DFT results

r²SCAN gives an O atom (bonded to 1 In and 2 Ga; 3.66 Å from the defect) at an O vacancy (charge 0; the missing O was bonded to 2 In and 1 Zn; nearest metals In at 1.6 Å, In at 1.9 Å, Zn at 3.4 Å, Zn at 3.4 Å and Zn at 3.5 Å) in amorphous InGaZnO4 with a low mass density of 5.53 g cm⁻³ (remark: not checked against measurements; a learned potential made the glass; with the core hole its sign may differ) an initial-state chemical shift of the O 1s binding energy from its mean in the defect-free film of -0.08 eV and an initial-state ΔBE(O 1s) vs. the same atom without the defect of 0.01 eV. r²SCAN gives an O atom (bonded to 4 In; 3.00 Å from the defect) at an O vacancy holding one H (charge +1; as H on metal; the missing O was bonded to 3 In and 1 Ga; nearest metals In at 2.1 Å, In at 2.4 Å, In at 2.5 Å, Ga at 3.2 Å and Ga at 3.4 Å) in amorphous In-Ga-O with In:Ga = 3:1 (remark: not checked against measurements; a learned potential made the glass; includes a lasting rearrangement of the glass; without the cell's charged background, about 0.2 eV higher per unit of positive charge; with the core hole its sign may differ) an initial-state chemical shift of the O 1s binding energy from its mean in the defect-free film of 0.17 eV and an initial-state ΔBE(O 1s) vs. the same atom without the defect of -0.02 eV. r²SCAN predicts that an O atom (bonded to 3 In; 2.66 Å from the defect) at an O vacancy holding one H (charge -1; as H on metal; the missing O was bonded to 3 In and 1 Zn; nearest metals In at 1.7 Å, In at 2.0 Å, In at 2.3 Å, In at 3.5 Å and In at 3.9 Å) in a-In–Ga–Zn–O with cation ratio In:Ga:Zn = 10:1:1 (remark: not checked against measurements; a learned potential made the glass; it may ionize in a larger cell; metals trap two of the electrons, and in HSE06 such forms are almost never as stable as charge +1; without the cell's charged background, about 0.2 eV higher per unit of positive charge; with the core hole its sign may differ) has an initial-state chemical shift of the O 1s binding energy from its mean in the defect-free film of -0.12 eV and an initial-state ΔBE(O 1s) vs. the same atom without the defect of -0.13 eV. r²SCAN gives an O atom (bonded to 2 In and 2 Zn; 1.71 Å from the defect) at an O vacancy holding two H (charge +2; as one H on metal and a hydroxyl; the missing O was bonded to 4 In; nearest metals In at 2.0 Å, In at 2.1 Å, In at 2.4 Å, In at 2.6 Å and In at 3.5 Å) in amorphous In-Zn oxide (In:Zn = 1:1) (remark: not checked against measurements; a learned potential made the glass; without the cell's charged background, about 0.2 eV higher per unit of positive charge; with the core hole its sign may differ) an initial-state chemical shift of the O 1s binding energy from its mean in the defect-free film of -0.06 eV and an initial-state ΔBE(O 1s) vs. the same atom without the defect of 0.22 eV.